gas-phase ligand exchange Ta((CH3)3CN)(N(CH3)2)3 + AlH(CH3)2 → TaH((CH3)3CN)(N(CH3)2)2 + Al(N(CH3)2)(CH3)2 by PW6B95-D3(BJ)//ωB97X-D3(BJ) (remark: not checked against measurements) -> reaction enthalpy at 298 K -2.6 kJ/mol
a single Pt adatom at a close-packed step of V(110) by DFT (PBEsol) (remark: the same calculation in r2SCAN+rVV10 missed its lab check on barriers; the program warned about an electronic state) -> barrier for descending the step by exchange, from its upper edge 0.369 eV, Ehrlich-Schwoebel barrier by exchange (descent saddle less terrace saddle) 0.056 eV
amorphous InGaZnO4 with 6.9 OH per nm², band of the C-C stretch of CH3 bonded to C (mixed with the rock of CH3 bonded to C; the lower in wavenumber of 2 such; 2 modes per cell) at the reacting site after the step O-H* + Si(OEt)4 → O-Si(OEt)3* + EtOH, 1.2 nm² cell by rev-vdW-DF2 (remark: not checked against measurements; one small patch, and a learned potential made the glass; the product may have lower forms) -> infrared intensity (per cell, field normal to the surface) 2.0 km/mol
substitutional fluorine impurity (F_O) in an amorphous oxide of In and Zn in the atomic ratio 1:2, at an O site originally bonded to Zn at 1.88 Å, In at 2.03 Å, In at 2.05 Å by DD-PBE0 (remark: a learned potential made the glass; not checked against measurements; one site in one model) -> Fermi level, counted upwards from the conduction band minimum, at which the ion takes two electrons and parts into a neutral O vacancy and a distant ion (charge +1) 0.08 eV
alpha-quartz silica (P3$_{2}$21, no. 154), pair made of a H interstitial defect and Hf substituting for Si ($\mathrm{H_{i}}$–$\mathrm{Hf_{Si}}$), in its lowest form at each charge by HSE06 hybrid DFT (remark: not checked against measurements) -> transition level above the valence band top at a hydrostatic volume change of -1.5% (+1/-1) 4.852 eV, transition level above the valence band top at a hydrostatic volume change of +1.5% (+1/-1) 4.821 eV, transition level above the valence band top at -2% biaxial strain in the (001) plane (+1/-1) 4.869 eV, transition level above the valence band top at +2% biaxial strain in the (001) plane (+1/-1) 4.816 eV, transition level above the valence band top at -1% strain under uniaxial stress along [100] in the most favourable orientation (+1/-1) 4.850 eV, transition level above the valence band top at +1% strain under uniaxial stress along [100] in the most favourable orientation (+1/-1) 4.825 eV
Ru(chd)(CO)3 adsorbed on Al/Ru-terminated RuAl(110), chd: 1,3-cyclohexadiene by rev-vdW-DF2 (remark: this method missed its lab check) -> adsorption energy (negative if bound) -3.78 eV, formation energy (against Ru(s), CH4(g), H2O(g) and H2(g)) 8.23 eV
gaseous Mg(SiMe3)Cl, name: chloro(trimethylsilyl)magnesium by G0W0@ωB97X-D3(BJ)//ωB97X-D3(BJ) (remark: not checked against measurements) -> binding energy of occupied level 2 (counted from the highest, with levels of like energy grouped) 10.9 eV, binding energy of occupied level 3 (counted from the highest, with levels of like energy grouped) 11.1 eV, binding energy of occupied level 4 (counted from the highest, with levels of like energy grouped) 12.3 eV, binding energy of occupied level 5 (counted from the highest, with levels of like energy grouped) 13.8 eV, binding energy of occupied level 6 (counted from the highest, with levels of like energy grouped) 14.5 eV, binding energy of occupied level 7 (counted from the highest, with levels of like energy grouped) 15.5 eV
amorphous In-Ga-Zn oxide (In:Ga:Zn = 2:3:1), O atom (of a hydroxyl; neighbours Ga at 1.87 Å (which has 4 O), Ga at 2.26 Å (5 O), In at 2.32 Å (6 O); H at 0.993 Å; 0.99 Å from the defect) at interstitial H (charge +1; as a hydroxyl; nearest metals Zn at 2.3 Å, Zn at 2.4 Å, Ga at 2.4 Å, Ga at 2.5 Å and In at 3.0 Å) by r2SCAN ΔSCF (remark: a learned potential made the glass; without the cell's charged background, about 0.2 eV higher per unit of positive charge) -> core-level O 1s binding-energy shift (relative to its element's mean in the defect-free film) 1.36 eV